First-principles data

RPBE predicts that a Ga dangling bond (backed by three As) near the interface of Al2O3 on In0.5Ga0.5As(110) (1.2 Å into the In0.5Ga0.5As from interface 1, the upper (110) face of In0.5Ga0.5As against Al2O3, total charge 0, reaction: Ga-H + H2O → Ga-OH + H2) (remark: one path at one site in one model; not checked against measurements) has a forward barrier of 0.77 eV.

DFT (r2SCAN) predicts that the •Si≡Si3 defect near the SiO2/Si(001) interface in model 3 (0.8 Å into the Si from interface 2, total charge 0, reaction: Si• + HCl → Si-Cl + H) (remark: one path at one site in one model; the start was held apart, and is no minimum; the released atom ends up bonded, not free; may include a change elsewhere in the stack; not checked against measurements) has a forward barrier of 0.51 eV and a reaction energy (final less initial state) of -0.60 eV.